Computed values

Q: What does r2SCAN give for an O atom (bonded to 4 Zn; 3.52 Å from the defect) at an O vacancy holding one H (charge +1; as H on metal; the missing O was bonded to 1 In and 2 Zn; nearest metals Zn at 1.8 Å, In at 2.0 Å, Zn at 2.6 Å, Zn at 3.4 Å and Zn at 3.4 Å) in amorphous indium gallium zinc oxide with an atomic ratio of In:Ga:Zn = 2:1:3 (remark: such values missed their lab check; a learned potential made the glass)?
A: The C_Q (e²qQ/h) of ¹⁷O is -2.88 MHz and the EFG asymmetry parameter η is 0.42.

Q: What does PBE0-D3(BJ)/SMD//B3LYP-D4 give for the Ti–O bond-breaking reaction of Ti(OH)$_{3}$-OTi(OH)$_{3}$ (TiO$_{2}$ cluster model) in water with NH$_{2}$OH as the O-nucleophile (explicit solvation by 3 further H2O, 1 mol dm⁻³ etchant, mechanism in which the metal first coordinates the new ligand) (remark: this method missed its lab check; the change with temperature is unreliable; the metal has fewer neighbors than in many solids, so may react far more easily than its film; the metal may hold too few waters; ωB97M-V's barriers on metals are below measured ones; forms with a further bridge, which can be much lower, were left out)?
A: The log10(k$_{Eyring}$/s⁻¹) per bond at 80 °C with 1 mol/L etchant is 4.7.

Task: estimate the PBE0-D3(BJ)//ωB97X-D3(BJ) result for the gas-phase ligand transfer SiH[N(CH$_{3}$)$_{2}$]3 + Si$_{2}$H$_{6}$ → SiH$_{2}$[N(CH$_{3}$)$_{2}$]2 + CH$_{3}$N(CH$_{3}$)SiH$_{2}$SiH$_{3}$ (remark: not checked against measurements).
Answer: reaction enthalpy ΔH$_{r}$ (298 K) 30.4 kJ/mol

Task: estimate the HSE06 on r2SCAN geometries result for an O atom (bonded to 2 In and 2 Ga; 3.14 Å from the defect) at an O vacancy (charge +2; the missing O was bonded to 2 In and 2 Ga; nearest metals Ga at 2.3 Å, In at 2.4 Å, Ga at 2.4 Å, In at 2.4 Å and Ga at 3.3 Å) in amorphous In-Ga oxide (In:Ga = 1:2) (remark: such values missed their lab check; a learned potential made the glass).
Answer: C_Q (e²qQ/h) of ¹⁷O -2.69 MHz

Q: What does ωB97M-V//ωB97X-D3(BJ) give for the gas-phase dissociation SiCpF2⁻ → SiF2⁻ + Cp (remark: not checked against measurements)?
A: The ΔE of dissociation at 0 K is 2.98 eV.

Q: What does PBEsol give for the band of the O-H stretch of OH bonded to two Al (the higher in wavenumber of 2 such; one mode per cell) on amorphous Al$_{2}$O$_{3}$ surface carrying 7.2 × 10¹⁴ OH/cm² (lateral cell size 1.1 nm²) (remark: one small patch, and a learned potential made the glass)?
A: The average length of the bonds undergoing the stretching vibration is 0.967 Å.

Task: estimate the RPBE//r2SCAN+rVV10 result for the etch step CH3F(g) → CH3 (on 3 Ta) + F (on 3 Ta) (CH3F breaking its C-F bond) on clean Ta(110) (lateral cell area of 1.23 nm²) (remark: not checked against measurements).
Answer: binding energy of the reactant on the surface before reaction (negative if bound) 0.08 eV and product energy with respect to the separated reactants -2.54 eV

Q: What does RPBE//rev-vdW-DF2 give for the reaction PH2* → PH* + H* on Rh(100) (remark: the saddle is mainly another motion than the bond's breaking)?
A: The E$_{TS}$ − E$_{IS}$, with the adsorbed reactant as initial state is 0.05 eV.

Task: estimate the PBEsol on r2SCAN+rVV10 geometries result for perovskite BaZrO$_{3}$ with 1 Mg and 2 Ta both substituting for Zr per 8 formula units (lowest-energy config. found, stress = 0, SG P4/mmm, pseudocubic a ≤ b ≤ c) (remark: this method missed its lab check; its symmetry isn't settled).
Answer: optical dielectric constant along the a axis 4.88, ion-clamped dielectric constant along b 4.89 and c-axis electronic dielectric constant 4.89

Task: estimate the HISS result for Mg on In's site in bixbyite In2O3 in Ia-3 (on the In site with 6 O neighbours at a mean 2.19 Å, net spin 2 μB at charge +1 and 1 μB at charge 0) (remark: the same atoms are lower as another defect; such values missed their lab check).
Answer: vertical emission energy for recombination of a conduction band electron with the defect in charge state +1 1.20 eV

Q: What does HSE06-D3(BJ)//r2SCAN+rVV10 give for the etch step (*O)2Si(OH)2 + HF(g) + NH3(g) → (*O)2SiF(OH) + H2O(g) + NH3(g) (HF replacing OH, with NH3 as the proton's relay) on amorphous SiO2 with 4.1 OH per nm² (at a site where one Si atom starts bonded to O at 1.60, O at 1.63, O at 1.64, O at 1.64 Å, 1.45 nm² cell) (remark: not checked against measurements; a proton is already shared or passed in the adsorbed state; one patch of a glass that a learned potential made; one site of one small amorphous model; the surface is metastable, as it has a lower form)?
A: The joint adsorption energy of both molecules prior to reaction, with negative values for bound states is -1.76 eV.

Q: What does r2SCAN-D4/SMD//B3LYP-D4 give for scission of the Hf–O linkage in Hf(OH)$_{3}$–OTi(OH)$_{3}$ (cluster representing doped or mixed HfO$_{2}$) by HF in the presence of H$_{3}$O⁺ in water (3 extra explicit H2O, [etchant] = 1 M (pre-associated), not the lowest path found, metal first coordinates the incoming group) (remark: this method missed its lab check; the metal has fewer neighbors than in many solids, so may react far more easily than its film; the metal may hold too few waters; ωB97M-V's barriers on metals are below measured ones; forms with a further bridge, which can be much lower, were left out)?
A: The effective activation Gibbs energy at 25 °C (maximum rise above the lowest preceding minimum, reactants included) is 71.7 kJ/mol.

Task: estimate the HSE06 ΔSCF result for an O atom (bonded to 1 Al at 1.77 Å and 3 Zr at 2.00 to 2.72 Å; 2.2 Å from the defect's centre; 0.3 Å into the amorphous ZrO2 from the interface) at an O vacancy (charge 0; 0.5 Å into the amorphous Al2O3 from the interface) in a stack of a-ZrO$_{2}$/a-Al$_{2}$O$_{3}$ stack (remark: atoms' shifts narrowly missed their lab check; one small model of the interface).
Answer: O 1s binding energy shift with respect to the same atom without the defect 0.19 eV

Task: estimate the PBE0-D3(BJ)//ωB97X-D3(BJ) result for the reactant complex of the gas-phase addition MoO2(acac)2 + BH3 → MoH(O)(BH2O)(acac)2 (singlet; acac: acetylacetonate) (remark: not checked against measurements).
Answer: relative enthalpy ΔH at 298 K (isolated reactants taken as zero) -92.9 kJ/mol

Q: What does LAK on r2SCAN geometries give for an O atom (bonded to 3 In and 1 Ga; 3.69 Å from the defect) at an O vacancy holding one H (charge -1; as H on metal; the missing O was bonded to 1 In and 2 Ga; nearest metals Ga at 1.7 Å, Ga at 1.8 Å, In at 2.4 Å, Zn at 2.8 Å and Zn at 3.2 Å) in amorphous InGaZnO4 (remark: such values missed their lab check; a learned potential made the glass; metals trap two of the electrons, and in HSE06 such forms are almost never as stable as charge +1)?
A: The C_Q (e²qQ/h) of ¹⁷O is 3.49 MHz.

Task: estimate the TASK result for interstitial H near the interface of Al2SiO5 on GaN(0001) (5.1 Å into the GaN from interface 2, the N face, (000-1), of GaN against Al2SiO5, bonded to 1 N at charge +1, bonded to 3 Ga at charge -1) (remark: one site in one model; a metastable level in HSE06; the same calculation in HSE06 missed its lab check).
Answer: thermodynamic charge-state transition energy (0/-1) from the valence band top of GaN 1.42 eV